Q: What does hybrid DFT (HSE06) give for Cu on Zr's site in ZrO2 (Pca21)?
A: The distance from the Cu atom to its nearest neighbour, O (charge +4) is 1.78 Å, the displacement of the Cu atom from the lattice site (charge +4) is 1.09 Å, the distance from the Cu atom to its nearest neighbour, O (charge +3) is 1.79 Å, the displacement of the Cu atom from the lattice site (charge +3) is 1.01 Å, the distance from the Cu atom to its nearest neighbour, O (charge +1) is 1.90 Å and the displacement of the Cu atom from the lattice site (charge +1) is 0.47 Å.